First-principles data

We ran rev-vdW-DF2 on CH3 adsorbed on N(CH3)2-precovered Mo(321) with 3.6 N(CH3)2 per nm² (slab cell with a surface area of 1.11 nm²) and found that its shortest bond from adsorbate C to surface Mo is 2.26 Å, its shortest bond from adsorbate H to surface Mo is 2.17 Å and its longest C-H bond length within the adsorbate is 1.13 Å.